Computed values

When the (110) surface of AlSb (F-43m) (11.0 Å film) is calculated with DFT-PBE, the ionization energy is 4.83 eV. Experimentally, the (110) surface of AlSb (F-43m) has an ionisation energy of 5.22 eV (single crystal, (110) face, 2e+17 carriers per cm³, 300 K, p-type, photoemission threshold).
When a 2D sheet of PbSnO2 (P21/m, monoclinic) (2-layer-thick film) is calculated with DFT-r2SCAN, the ionization energy is 4.35 eV.
When a 2D sheet of 10H-PbI2 (3-layer-thick film) is calculated with PBE+D3(BJ), the ionization energy is 6.16 eV.
When the (001) surface of CdSnO3 (Pnma) (5.5 Å film) is calculated with DFT-PBEsol, the ionization energy is 6.34 eV.